DFT results

crystal, case, functional, remark, result
"substrate-free Hf0.5Zr0.5O2 film with a thickness of 8 cation layers, cut parallel to the (010) plane of the polar Pca21 crystal", "polar axis c, Hf and Zr in alternate planes, with 2 H2O taken up on each face per 27 Å² cell", one-shot HSE06 on r2SCAN+rVV10 orbitals and geometries, the same calculation in r2SCAN+rVV10 missed its lab check, "surface energy σ (mean of both faces, relative to the crystal and free H2O at 0 K) -0.06 J m-2; ΔE per adsorbed H2O with respect to the clean film (negative when adsorption is favored) -1.569 eV"
freestanding (011)-oriented nonpolar Pbcn ZrO2 thin film with a thickness of 7 cation layers, "indexed on a 5.0 × 5.6 × 5.2 Å cell, bare", HSE06 on r2SCAN+rVV10 geometries, not checked against measurements; the Pbcn crystal isn't quite a minimum; it may have no barrier to the lower form; only metastable, surface energy σ (mean of both faces) 1.60 J m-2
"substrate-free HfO2 film 8 cation layers thick, cut parallel to the (112) plane of the tetragonal P42/nmc crystal", "indexed on a 3.6 × 3.6 × 5.2 Å cell, with 1 × (O replaced by NH) on each face per 36 Å² cell", r2SCAN+rVV10, not checked against measurements; it may have no barrier to the lower form; only metastable, "surface energy σ (mean of both faces, relative to the crystal and free NH3 and H2O at 0 K) 2.41 J m-2; formation energy relative to bulk monoclinic P21/c and gas-phase NH3 and H2O at 0 K 812.4 meV per cation; E_rel with respect to the lowest minimum located for this film 39 meV per cation"
"free-standing (11-20) La2O3 slab (hexagonal, P-3m1) comprising 9 cation layers", "indexed on a 3.9 × 3.9 × 6.1 Å cell, bare", one-shot HSE06 on r2SCAN+rVV10 orbitals and geometries, not checked against measurements, surface energy σ (mean of both faces) 1.04 J m-2; film energy above the hexagonal bulk (P-3m1) 298.9 meV per cation